First-principles data

interfacial Zr in the Cu(111)/N-TaN(0001) coincidence interface (N-terminated TaN, WC structure type), area per solute 0.66 nm², supercell with 4:3 surface cells, rotation angle 30°, in-plane strains in TaN of -0.6% and -0.6%
functional: r2SCAN meta-GGA
remark: this method missed its lab check; an idealized interface, with no sites tried inside the TaN; the two sides sheared, so it depends on the coverage; the fracture surfaces are metastable
change in Griffith work of interfacial separation per solute atom (Rice-Wang, negative if embrittling), solute on the copper fracture surface: 2.70 eV
ΔW_sep (solute on the Cu fracture surface): 0.65 J/m^2

H in an interstitial site at the (101) twin boundary of MnP-structured NiSi, solute concentration at the boundary of 1 atom/1.01 nm²
functional: r2SCAN meta-GGA
remark: not checked against measurements; the fracture surfaces are metastable
Rice-Wang ΔW_sep per solute, most favorable free-surface site on either side of the fracture (< 0 embrittling): -0.75 eV
solute-induced change in work of separation, with the solute at its most stable site on either fracture surface: -0.12 J/m^2
ΔE_seg,surf vs interstitial site in bulk NiSi, most stable site on either fracture surface, negative if bound: -1.53 eV

interstitial O at the coincidence interface of C54 TiSi2(001) with Ru(0001), solute areal density 1/(0.79 nm²), lattice-matched with 1:3 surface cells at a relative rotation of 29.9°, Ru lattice strained 2% and 1.4%, lattice parameters ordered a < b < c
functional: RPBE
remark: the same calculation in r2SCAN missed its lab check; an idealized interface, with no sites tried inside the Ru; the conductor would break within itself first
free-surface minus interface segregation energy per solute atom (Rice-Wang, negative = embrittling), with the solute on the TiSi2 fracture surface: -2.45 eV

Pd segregant at the coincidence interface between Cu(111) and β-Si3N4(0001), area per solute 0.50 nm², supercell with 9:1 surface cells, rotation angle 0°, in-plane strains in Si3N4 of -0.3% and -0.3%
functional: r2SCAN meta-GGA
remark: this method missed its lab check; an idealized interface, with no sites tried inside the Si3N4; the conductor would break within itself first; the fracture surfaces are metastable; includes a transfer of charge that parted faces wouldn't have
free-surface minus interface segregation energy per solute atom (Rice-Wang, negative = embrittling), with the solute on the Si3N4 fracture surface: 0.55 eV
change in work of separation per unit area, solute on the Si3N4 fracture surface: 0.18 J/m^2

Ag solute at the Σ13 (320)/[001] symmetrical tilt grain boundary of fcc Cu, solute concentration at the boundary of 1 atom/0.69 nm²
functional: r2SCAN meta-GGA
remark: only its sign was checked against measurements
Rice-Wang ΔW_sep per solute, most favorable free-surface site on either side of the fracture (< 0 embrittling): -0.18 eV
solute-induced change in work of separation, with the solute at its most stable site on either fracture surface: -0.04 J/m^2

Si substituting for Al at the Σ7 (321)[-111] symmetric tilt grain boundary in CsCl-type NiAl, one solute atom per 0.92 nm²
functional: r2SCAN meta-GGA
remark: not checked against measurements
Rice-Wang ΔW_sep per solute, no solute migration to a better surface site after cleavage (< 0 embrittling): 0.19 eV
solute-induced change in work of separation, without solute migration to a more stable surface site: 0.03 J/m^2
E(solute at its as-cleaved free-surface site) − E(solute substituted in bulk NiAl): -0.35 eV

bcc Mo Σ11 (332)[1-10] symmetric tilt grain boundary containing B, solute concentration at the boundary of 1 atom/0.93 nm²
functional: r2SCAN meta-GGA
remark: only its sign was checked against measurements
Rice-Wang ΔW_sep per solute, no solute migration to a better surface site after cleavage (< 0 embrittling): 0.36 eV
solute-induced change in work of separation, without solute migration to a more stable surface site: 0.06 J/m^2

Cl substituting for Ni at the coincidence interface of Pnma NiSi(010) with Ta-terminated WC-type TaN(0001), area per solute 1.42 nm², supercell with 5:19 surface cells, rotation angle 7.4°, in-plane strains in TaN of 3.5% and -3%
functional: r2SCAN meta-GGA
remark: this method missed its lab check; an idealized interface, with no sites tried inside the TaN; the host has moments that may be an artifact; the conductor would break within itself first
free-surface minus interface segregation energy per solute atom (Rice-Wang, negative = embrittling), with the solute on the TaN fracture surface: -4.54 eV
change in work of separation per unit area, solute on the TaN fracture surface: -0.51 J/m^2

Cr at the coincidence interface of Cu(111) with O-terminated α-Al2O3(0001), one solute atom per 0.72 nm², matched at 13:4 surface cells, rotated by 13.9°, Al2O3 strained by -4.2% and -4.2%
functional: RPBE
remark: the same calculation in r2SCAN missed its lab check; an idealized interface, with no sites tried inside the Al2O3; a lower, rearranged form isn't counted; the host has moments that may be an artifact; the conductor would break within itself first; the fracture surfaces are metastable; the bare oxygen-rich face may have a lower form
change in Griffith work of interfacial separation per solute atom (Rice-Wang, negative if embrittling), solute on the copper fracture surface: 3.21 eV

B at the coincidence interface of Mo(110) with Ti-terminated TiN(111), one solute atom per 0.98 nm², matched at 14:13 surface cells, rotated by 0.8°, TiN strained by 0.2% and -2.7%
functional: GGA-PBEsol
remark: the same calculation in r2SCAN missed its lab check; an idealized interface, with no sites tried inside the TiN
free-surface minus interface segregation energy per solute atom (Rice-Wang, negative = embrittling), with the solute on the TiN fracture surface: 0.86 eV

W impurity at the (11-23) symmetric tilt boundary with [1-100] tilt axis in hexagonal close-packed Ru, solute concentration at the boundary of 1 atom/0.83 nm²
functional: r2SCAN meta-GGA
remark: only its sign was checked against measurements; the host has moments that may be an artifact
Rice-Wang ΔW_sep per solute, no solute migration to a better surface site after cleavage (< 0 embrittling): 0.59 eV
solute-induced change in work of separation, without solute migration to a more stable surface site: 0.11 J/m^2

N at the coincidence interface of Rh(111) with Si-terminated 3C-SiC(111), one solute atom per 0.75 nm², matched at 4:3 surface cells, rotated by 30°, SiC strained by 0.7% and 0.7%
functional: r2SCAN meta-GGA
remark: this method missed its lab check; an idealized interface, with no sites tried inside the SiC; the conductor would break within itself first; includes a transfer of charge that parted faces wouldn't have
free-surface minus interface segregation energy per solute atom (Rice-Wang, negative = embrittling), with the solute on the SiC fracture surface: -1.81 eV
change in work of separation per unit area, solute on the SiC fracture surface: -0.39 J/m^2

interstitial F at the Σ5 (210)[001] STGB in L1_2-ordered Al3Sc, solute concentration at the boundary of 1 atom/1.12 nm²
functional: r2SCAN meta-GGA
remark: not checked against measurements
Rice-Wang ΔW_sep per solute, no solute migration to a better surface site after cleavage (< 0 embrittling): -0.79 eV
solute-induced change in work of separation, without solute migration to a more stable surface site: -0.11 J/m^2
free-surface segregation energy of an interstitial solute in bulk Al3Sc, solute at its post-cleavage position without relocation (negative if favourable): -1.87 eV

ruthenium segregated at the Cu(111)∥N-terminated wz-AlN(000-1) coincidence interface, area per solute 0.72 nm², supercell with 13:9 surface cells, rotation angle 13.9°, in-plane strains in AlN of -2.2% and -2.2%
functional: RPBE
remark: the same calculation in r2SCAN missed its lab check; an idealized interface, with no sites tried inside the AlN; the fracture surfaces are metastable; a lower, rearranged form isn't counted; the conductor would break within itself first
change in Griffith work of interfacial separation per solute atom (Rice-Wang, negative if embrittling), solute on the copper fracture surface: 0.28 eV

interstitial N at the coincidence interface of Pnma NiSi(010) with two sheets of graphene, a single solute atom per 1.13 nm², 4:21 in-plane cell ratio, misoriented by 12.6°, graphene strained 2.4%/1%
functional: r2SCAN+rVV10
remark: the same calculation in r2SCAN missed its lab check; an idealized interface, with no sites tried inside the graphene
free-surface minus interface segregation energy per solute atom (Rice-Wang, negative = embrittling), with the solute on the NiSi fracture surface: 0.03 eV
change in work of separation per unit area, solute on the NiSi fracture surface: 0.00 J/m^2

Co at the Σ3 (111)[1-10] symmetric tilt grain boundary in fcc Rh, one solute atom per 0.75 nm²
functional: GGA-PBEsol
remark: only its sign in r2SCAN was checked against measurements
Rice-Wang ΔW_sep per solute, no solute migration to a better surface site after cleavage (< 0 embrittling): 0.04 eV

Ti at the Cu(111)/3C-SiC(111) coincidence interface with Si-terminated SiC, area per solute 0.72 nm², supercell with 13:9 surface cells, rotation angle 13.9°, in-plane strains in SiC of -1.4% and -1.4%
functional: GGA-PBEsol
remark: the same calculation in r2SCAN missed its lab check; an idealized interface, with no sites tried inside the SiC; the conductor would break within itself first; includes a transfer of charge that parted faces wouldn't have
free-surface minus interface segregation energy per solute atom (Rice-Wang, negative = embrittling), with the solute on the SiC fracture surface: 0.56 eV

Mo_Al at the Σ5 (310)[001] STGB of CsCl-type RuAl, solute concentration at the boundary of 1 atom/0.84 nm²
functional: RPBE
remark: not checked against measurements
Rice-Wang ΔW_sep per solute, most favorable free-surface site on either side of the fracture (< 0 embrittling): -0.16 eV

Ti at the coincidence interface of Ru(0001) with Ti(0001), one solute atom per 1.01 nm², matched at 16:13 surface cells, rotated by 13.9°, Ti strained by 2.2% and 2.2%
functional: RPBE
remark: the same calculation in r2SCAN missed its lab check; an idealized interface, with no sites tried inside the Ti; the conductor would break within itself first
change in Griffith work of interfacial separation per solute atom (Rice-Wang, negative if embrittling), solute on the titanium fracture surface: 2.10 eV

S substituting for Co at the coincidence interface of B20 CoSi(001) with Ta-terminated WC-type TaN(0001), area per solute 1.54 nm², supercell with 8:21 surface cells, rotation angle 0°, in-plane strains in TaN of -0.5% and -1.5%
functional: GGA-PBEsol
remark: the same calculation in r2SCAN missed its lab check; an idealized interface, with no sites tried inside the TaN; the interface was relaxed in a higher electronic state; a lower, rearranged form on a fracture surface isn't counted; the conductor would break within itself first
free-surface minus interface segregation energy per solute atom (Rice-Wang, negative = embrittling), with the solute on the CoSi fracture surface: -1.85 eV

theta-phase CuAl2, (112)[1-10] symmetric tilt GB, P on Al site, solute concentration at the boundary of 1 atom/0.83 nm²
functional: RPBE
remark: not checked against measurements; the fracture surfaces are metastable
Rice-Wang ΔW_sep per solute, most favorable free-surface site on either side of the fracture (< 0 embrittling): -1.22 eV

Ta at the coincidence interface of Ru(0001) with Al-terminated α-Al2O3(0001), area per solute 0.76 nm², supercell with 3:1 surface cells, rotation angle 30°, in-plane strains in Al2O3 of -1.6% and -1.6%
functional: GGA-PBEsol
remark: the same calculation in r2SCAN missed its lab check; an idealized interface, with no sites tried inside the Al2O3; the cell's two interfaces act on each other across the thin layer; a lower structure may exist; a lower, rearranged form isn't counted
change in Griffith work of interfacial separation per solute atom (Rice-Wang, negative if embrittling), solute on the ruthenium fracture surface: 0.04 eV

interfacial W in the Mo(110)/N-TaN(0001) coincidence interface (N-terminated TaN, WC structure type), area per solute 1.05 nm², supercell with 15:14 surface cells, rotation angle 0.4°, in-plane strains in TaN of 1.4% and -0.7%
functional: GGA-PBEsol
remark: the same calculation in r2SCAN missed its lab check; an idealized interface, with no sites tried inside the TaN; the fracture surfaces are metastable
free-surface minus interface segregation energy per solute atom (Rice-Wang, negative = embrittling), with the solute on the TaN fracture surface: -0.63 eV

Co substituting for Al at the Σ3 (111)[1-10] symmetric tilt grain boundary in RhAl with the CsCl structure, solute concentration at the boundary of 1 atom/0.61 nm²
functional: GGA-PBEsol
remark: not checked against measurements; the fracture surfaces are metastable
Rice-Wang ΔW_sep per solute, most favorable free-surface site on either side of the fracture (< 0 embrittling): -0.06 eV